Calculated properties

Formula & Space group & System & Method & Remark & Result \\
\hline
cubic Y$_{2}$O$_{3}$ & - & yttrium-site hafnium complexed with an oxygen interstitial, charge -2, C1 symmetry, local vibrational mode: the 2nd highest of 3 & r²SCAN & its lab check passed, but had no case like this; may lie within the host's longitudinal optical band & vibrational frequency in the harmonic approximation 640 cm⁻¹; harmonic wavenumber after ¹⁶O → ¹⁸O isotopic substitution of the defect's oxygen 635 cm⁻¹; harmonic wavenumber after ¹⁶O → ¹⁸O isotope substitution at an O site 2.50 Å from the defect O atom 632 cm⁻¹ \\
amorphous In-Ga-Zn-O (In:Ga:Zn = 1:1:4) & - & O atom (bonded to 1 In and 3 Zn; 2.75 Å from the defect) at an O vacancy holding one H (charge +1; as H on metal; the missing O was bonded to 1 In and 3 Zn; nearest metals Zn at 1.8 Å, Zn at 1.8 Å, Zn at 2.0 Å, In at 2.4 Å and Ga at 3.6 Å) & r²SCAN & such values missed their lab check; a learned potential made the glass & ¹⁷O QCC (C_Q) 3.95 MHz; EFG asymmetry parameter η 0.45 \\
Si$_{0.5}$Ge$_{0.5}$(001)-(2×1) at the Si in-plane lattice parameter (ε = −2.0%), otherwise clean & - & reaction Si2H5* → SiH2* + SiH3* (decomposition of an adsorbed fragment; the group's SiH3 moves to a surface Si atom that is two bonds from its site, and its Si atom bonds to a surface Ge atom that is two bonds from its site) at the two atoms of one dimer (Si-Si2H5 and Si-H), slab model with a 2.36 nm² lateral cell & r2SCAN+rVV10 & one random arrangement of the alloy; the reference surface isn't in its lowest form & TS distance between the two Si atoms that become bonded 3.00 angstrom; d(Si–Ge) at the TS (bond formed) 2.76 angstrom; TS bond length of the Si–Si bond that is cleaved 3.27 angstrom; lower bound on the imaginary vibrational wavenumber of the transition state 143 cm⁻¹ \\
pristine (0001) facet of Re & - & ordered monolayer of the thiol C8H18S (R-SH → RS* + ½ H2, R = octyl), 5.08 × 10¹⁴ molecules/cm², 1 per cell & r2SCAN+rVV10 on rev-vdW-DF2 geometries & this kind of calculation missed its lab check; such changes were mostly too negative & ΔΦ -1.77 eV \\
elementary step CH$_{3}$NC(CH$_{3}$)(O)NCH$_{3}$* → Me-amd* + O* on Co(0001) (Me-amd = N,N'-dimethylacetamidinate) & - & Me-amd: N,N'-dimethylacetamidinate & RPBE//rev-vdW-DF2 & - & activation energy (E$_{a}$) relative to the adsorbed reactant state 0.17 eV \\
reaction SiH$_{3}$Cl* → SiH$_{2}$Cl* + H* on Ni-terminated δ-Ni$_{2}$Si(100) (axes b < a < c) precovered with 2.9 PF$_{3}$ per nm² & - & slab area 1.05 × 10⁻¹⁴ cm² per cell & RPBE//rev-vdW-DF2 & the layer rearranges into a higher form than its reference, and a lower one may exist & reverse reaction barrier with respect to separately adsorbed products 0.14 eV \\
Si-O scission by OH⁻(aq) in SiH(CH$_{3}$)$_{2}$-OSiH$_{3}$ (silylated oxide/low-k cluster model) & - & 3 additional explicit water molecules, 1 M etchant, associative mechanism & LC-ωPBE-D3(BJ)/SMD//B3LYP-D4 & this method missed its lab check; the change with temperature is unreliable & log₁₀(k$_{TST}$/s⁻¹) per bond (80 °C, [etchant] = 1 M) 2.0 \\
α-cristobalite SiO$_{2}$(101) surface with 4.9 single silanol groups per nm² & - & C atom (in C6H13O3V; bonded to 3 H and C; C-C 1.52 Å; one of 2 alike) of the adsorbed product of the step O-VO(OiPr)2* + H → O-VO(OiPr)(OCMe2)* + H2 (earlier: VO(OiPr)3 binds at O-H and loses OiPr as iPrOH), adsorbate coverage of 0.61 per nm² & PBEsol ΔSCF on r2SCAN+rVV10 geometries & not checked against measurements; the product may have lower forms & core-level C 1s binding-energy shift (relative to C bonded to 3 H and C in gaseous VO(OiPr)3) -0.55 eV \\
a-C:H (36 at.% H, C$_{96}$H$_{54}$) & - & reaction C=C + HBr → C(Br)-CH of one molecule with one C=C bond, at one 1.32 Å bond picked as typical, with the attacked C bonded to 3 C, and the double bond's other C to 3 C at angles of 116° and 126° to the bond, at the transition state & r2SCAN+rVV10 & the glass is a bond-switching model & distance from the attacked C to the double bond's other C 1.51 Å; C···Br separation of the attacked centre and the guest molecule's Br 2.19 angstrom; distance of the transferred hydrogen atom from the molecule's bromine atom 2.18 angstrom; distance from the double bond's other C to the transferred H 1.07 Å \\
Hf$_{0.5}$Zr$_{0.5}$O$_{2}$:Sc,W (12.5 and 6.25 cat%, respectively) in the monoclinic P21/c phase & - & unstressed, disorder represented by a single Hf$_{13}$Zr$_{13}$Sc$_{4}$W$_{2}$O$_{64}$ quasirandom cell & LDA & not checked against measurements & mean high-frequency relative permittivity 5.32 \\
formation of Si(CH$_{3}$)(OC(CH$_{3}$)(CHC(CH$_{3}$)(O)))* and CH$_{3}$* from Si(CH$_{3}$)$_{2}$(OC(CH$_{3}$)(CHC(CH$_{3}$)(O)))* on the Pt(111) slab & - & - & rev-vdW-DF2 & this method missed its lab check & activation energy (E$_{a}$) relative to the adsorbed reactant state 0.44 eV \\
amorphous gallium zinc oxide with an atomic Ga:Zn ratio of 2:1 & - & Ga atom (bonded to 5 O; to 4 O without the defect; 3.93 Å from the defect) at an O vacancy (charge 0; the missing O was bonded to 2 Ga and 2 Zn; nearest metals Zn at 2.1 Å, Ga at 2.2 Å, Ga at 2.2 Å, Zn at 2.3 Å and Ga at 3.5 Å) & r²SCAN & not checked against measurements; a learned potential made the glass; with the core hole its sign may differ & initial-state Ga 1s core-level binding energy shift relative to the Ga average in the defect-free film 0.34 eV; initial-state contribution to the Ga 1s binding energy shift, referenced to the same atom with no defect present -0.22 eV \\
elementary step NH$_{3}$* → NH$_{2}$* + H* on (CH$_{3}$)$_{3}$CN-covered Mo(321) with 3.0 preadsorbed (CH$_{3}$)$_{3}$CN per nm² & - & slab area 1.67 × 10⁻¹⁴ cm² per cell & harmonic transition-state theory on r2SCAN+rVV10//rev-vdW-DF2 & the same calculation in rev-vdW-DF2 missed its lab check on clean surfaces' barriers; the layer rearranges into a lower form than its reference; the layer has a lower arrangement that the search missed; counts from the reactant's rearranged layer; the top may be too high, as its layer is in a higher form than the reactant's; the search may have missed a lower arrangement of the layer & log10 of the forward rate coefficient in s⁻¹ at 200 °C 7.2; log10 of the forward rate coefficient in s⁻¹ at 300 °C 8.2; log10 of the forward rate coefficient in s⁻¹ at 400 °C 8.9 \\
initially adsorbate-free TiN(100) slab with Cl added at an areal density of 5.6 nm⁻² & - & recoil ejection of TiCl from the surface, 0.71 nm² cell, 0 K, one simulation of a 8.294 eV kick along the outward normal to the whole TiCl unit, which is anchored by 5 Ti-N bonds and whose Ti sits 2.25 Å below the top atom & r2SCAN molecular dynamics & - & increase in potential energy at t = 13.46 fs 0.85 eV; increase in potential energy at t = 24.62 fs 2.22 eV; increase in potential energy at t = 39.5 fs 4.23 eV; increase in potential energy at t = 59.07 fs 5.21 eV; increase in potential energy at t = 87.14 fs 6.28 eV; increase in potential energy at t = 118.01 fs 6.75 eV \\
dissociative attachment process e + TaCl$_{5}$(OH$_{2}$) → Cl + TaCl$_{4}$(OH$_{2}$)⁻ in the gas phase & - & - & CCSD(T)//ωB97X-D3(BJ) & not checked against measurements & thermochemical threshold at 0 K 1.99 eV \\
zinc-blende GaP & F-43m & Mg on Ga's site next to Zn on Ga's site, charge -1, spin 1/2, about Cs symmetry, nucleus: P with 3 Ga at 2.33 to 2.35 Å and 1 Mg at 2.48 Å, 4.05 Å from the atom with the most spin & HSE & probably depends on the cell's size; the isotropic part lacks core polarization & isotropic component of the phosphorus-31 hyperfine tensor 26.2 MHz; ³¹P anisotropic hyperfine coupling constant b (A∥ = a + 2b) 21.5 MHz \\
gaseous Pt(OH)(Me-amd) & - & name: (N,N'-dimethylacetamidinato)(hydroxo)platinum & G0W0@ωB97X-D3(BJ)//ωB97X-D3(BJ) & not checked against measurements & ionisation energy of occupied level 19, counted from the highest, degenerate levels grouped 18.0 eV; ionisation energy of occupied level 20, counted from the highest, degenerate levels grouped 21.6 eV; ionisation energy of occupied level 21, counted from the highest, degenerate levels grouped 23.6 eV; ionisation energy of occupied level 22, counted from the highest, degenerate levels grouped 24.4 eV; ionisation energy of occupied level 23, counted from the highest, degenerate levels grouped 27.1 eV; ionisation energy of occupied level 24, counted from the highest, degenerate levels grouped 29.0 eV \\
product complex of the gas-phase protolysis Rh(EtCp)(chd) + CH3OH → Rh(CH3O)(chd) + EtCpH & - & singlet; EtCpH: 1-ethylcyclopentadiene, chd: 1,3-cyclohexadiene & ωB97X-D3(BJ) & - & scissile Rh–C bond distance 2.23 angstrom; Mayer bond index of the Rh-C bond that the reaction cleaves 0.98; scissile H–O bond distance 4.48 angstrom; Mayer bond index of the H-O bond that the reaction cleaves 0.00; Rh–O separation for the bond created by the reaction 1.96 angstrom; Rh-O Mayer bond order (bond formed by the reaction) 0.62 \\
missing In atom near the Al$_{2}$O$_{3}$/InP(001) interface, In-terminated on the InP side & - & 0.2 Å into the InP from interface 1, the upper cation-terminated (001) face of InP against Al$_{2}$O$_{3}$, site bonded to 3 O + 2 P & HSE & one site in one model; the defect moves or rebonds away from this site; includes a wider rearrangement of the stack; this method missed its lab check; includes rebonding & mass-weighted distortion ΔQ (+3/+1) 21.8 amu^½ Å \\
Pd$_{2}$Si & No. 189 & boron interstitial migration, highest-D direction, near-isotropic, exposed to B$_{2}$H$_{6}$ and H$_{2}$ each at 1 bar, Henrian behavior and no compound precipitation assumed & r2SCAN + harmonic transition-state theory & not checked against measurements; beyond the dilute limit, so only a formal value & log10 P (permeability in atoms/m/s, T = 400 °C) 11.4; log10 P (permeability in atoms/m/s, T = 800 °C) 17.7 \\
amorphous In-Zn oxide (In:Zn = 1:1) & - & O atom (of a hydroxyl; neighbours Zn at 2.04 Å (which has 4 O), Zn at 2.12 Å (4 O), In at 2.36 Å (5 O); H at 0.974 Å; 0.97 Å from the defect) at interstitial H (charge -1; as a hydroxyl; nearest metals Zn at 2.3 Å, Zn at 2.5 Å, In at 2.8 Å, Zn at 3.3 Å and In at 3.3 Å) & LAK on r2SCAN geometries & such values missed their lab check; a learned potential made the glass; it may ionize in a larger cell; metals trap two of the electrons, and in HSE06 such forms are almost never as stable as charge +1 & ¹⁷O QCC (C_Q) -6.00 MHz; EFG asymmetry parameter η 0.76 \\
otherwise H-passivated (111) surface of Si & - & band of the B-H stretch of BH3 bonded to Si (the higher in wavenumber of 2 such; one mode per cell) at the reacting site after the step B2H6(g) → BH3* + BH3(g) (at two neighbouring top atoms (bare Si and bare Si)), computational cell 1.2 nm² in area & rev-vdW-DF2 & not checked against measurements; the product may have lower forms & infrared intensity per cell for polarization perpendicular to the surface 39 km/mol \\
F on O's site in amorphous InGaZnO4 (cooled at 3 K/ps) & - & at an O site originally bonded to Ga at 1.84 Å, Ga at 1.86 Å, In at 2.20 Å & r²SCAN & a learned potential made the glass; not checked against measurements; one site in one model & Fermi level, counted upwards from the conduction band minimum, at which the ion takes two electrons and parts into a neutral O vacancy and a distant ion (charge +1) 0.64 eV \\
the reaction Ni(tmeda)Cl2(g) + 2/3 NH3(g) → Ni(s) + tmeda(g) + 1/3 N2(g) + 2 HCl(g) & - & tmeda: tetramethylethylenediamine & optB88-vdW//rev-vdW-DF2 & this method missed its lab check, putting depositions too far uphill & reaction energy from total electronic energies 1.35 eV; ΔG at 200 °C with each gas at 1 bar -0.21 eV; ΔG at 300 °C with each gas at 1 bar -0.47 eV; ΔG at 400 °C with each gas at 1 bar -0.73 eV \\